Calculated properties

At the r2SCAN shifted to the HSE06 gap level, Al1 Ni2 Sb1 Zr2 (I-42d) shows a computed absorption onset relative to the band gap of 0.07 eV, a direct absorption edge (α = 10 μm⁻¹) of 1.32 eV, a linear absorption coefficient (direct transitions, 589 nm) of 46 per μm and a limiting efficiency of a 0.5-micrometre-thick solar cell based on the direct absorption spectrum of 21.8 %. At the r2SCAN shifted to the HSE06 gap level, chalcopyrite CuGaSe2 (I-42d) shows a computed absorption onset relative to the band gap of 0.09 eV, a direct absorption edge (α = 10 μm⁻¹) of 2.53 eV, a linear absorption coefficient (direct transitions, 589 nm) of 6.1 per μm and a limiting efficiency of a 0.5-micrometre-thick solar cell based on the direct absorption spectrum of 30.7 %. According to r2SCAN shifted to the HSE06 gap, BaSrH4 (P4/mmm) has a computed absorption onset relative to the band gap of 1.36 eV, a direct absorption edge (α = 10 μm⁻¹) of 3.91 eV, a linear absorption coefficient (direct transitions, 589 nm) of 0.00 per μm and a limiting efficiency of a 0.5-micrometre-thick solar cell based on the direct absorption spectrum of 2.0 %. At the r2SCAN shifted to the HSE06 gap + spin-orbit coupling level, Ba1 Bi1 Li1 (P63/mmc) shows a computed absorption onset relative to the band gap of 0.17 eV, a direct absorption edge (α = 10 μm⁻¹) of 1.55 eV, a linear absorption coefficient (direct transitions, 589 nm) of 36 per μm and a limiting efficiency of a 0.5-micrometre-thick solar cell based on the direct absorption spectrum of 14.7 %.